{"formula": "Ba3In2F12", "sg": "P4/mbm", "xc": "r²SCAN", "atomic volume [Å^3/atom]": 15.1}
{"formula": "RuNbO4", "sg": "I41md", "xc": "r²SCAN", "atomic volume [Å^3/atom]": 11.2}
{"formula": "Zn5SeS4", "sg": "I-4m2", "xc": "r²SCAN", "atomic volume [Å^3/atom]": 20.2}
{"formula": "ThPo2", "sg": "P-3m1", "xc": "r2SCAN+rVV10", "atomic volume [Å^3/atom]": 42.1}